According to PBEsol, Mo2CrMn3 [R-3m] has a density of states within about 0.2 eV of the Fermi level of 1.471 states/eV per atom, a shear modulus (Hill average) of 106.2 GPa, a Young's modulus (Hill average) of 284.8 GPa, an elastic constant C11 of 444.9 GPa, an elastic constant C12 of 233.8 GPa and an elastic constant C13 of 216.6 GPa.